Calculated properties

(110)-oriented Ti₃MnPd₄ surface (space group No. 123), film thickness 8.7 Å / vdW-DF3-opt1 / computed Eg 0.00 eV
AlAsSe₃ (space group No. 12), V_Se× defect (next to 2 Al and 1 As), 30-atom simulation cell, with respect to the elemental phases / r2SCAN+rVV10 / energy of formation 2.08 eV
(100)-oriented ZrIrSi surface (space group No. 62), film thickness 13.0 Å / vdW-DF2 / density of states N(E) averaged over approximately EF ± 0.2 eV 0.673 states/eV per atom
(001)-oriented FeCo₂ surface (space group No. 12), film thickness 11.9 Å / SOGGA / density of states N(E) averaged over approximately EF ± 0.2 eV 0.990 states/eV per atom / spin polarization near the Fermi level -69.85 % / maximum site-projected spin moment 2.615 Bohr magnetons
(100)-oriented Zr₂TaSi₂ surface (space group No. 127), film thickness 13.7 Å / PBEsol / work function Φ 3.79 eV
(110)-oriented Ag₂Cu₇ surface (space group No. 71), film thickness 8.4 Å / MACE-MPA-0 (machine-learned potential) / surface energy 1.03 J m-2
(110)-oriented Pt₂Ni₃Al₅ surface (space group No. 10), film thickness 10.9 Å / mBEEF / density of states N(E) averaged over approximately EF ± 0.2 eV 0.430 states/eV per atom
MnAs₂F₁₂ (space group No. 2), 2D sheet, 2 layers thick / HSE06 / computed Eg 5.20 eV
Sn2SSe3 (space group Pmn21), sheet, 1 layer / HSE06+D3 / computed Eg 1.60 eV
Sn2Ge4SeTe5 (space group P1), neutral Te vacancy (site 3 of 5), 24-atom cell, from the pure elements / PBEsol / energy of formation 1.83 eV
(101̄1)-oriented Pd₃Zn₂Al₂ surface (space group No. 166), film thickness 10.8 Å / PBEsol / work function Φ 4.09 eV
La4Ir4ZnPd3 (space group P2/m) / PBEsol / formation energy from the elements -0.68 eV per atom
BaAg₃Te₃ (space group No. 148), V_Te× defect, 28-atom simulation cell, with respect to the elemental phases / r2SCAN / energy of formation 0.70 eV
Ti2Al5 (space group I4/mmm), neutral Ti vacancy, 35-atom cell, Ti-rich / TPSS (remark: doubtful: it includes the strain energy of another functional's geometry) / energy of formation 2.19 eV
MoVS₃Te (space group No. 156), I_Te defect (next to 3 Mo), dopant: I, 25% / r2SCAN+rVV10 / density of states N(E) averaged over approximately EF ± 0.4 eV 0.304 states/eV per atom / spin polarization near the Fermi level -11.38 % / net spin magnetic moment per cell 3.759 Bohr magnetons / maximum site-projected spin moment 1.180 Bohr magnetons
FrOsF₆ (space group No. 148) / r2SCAN+D3(BJ)-ATM (remark: doubtful) / effective mass of electrons 6.54 m_e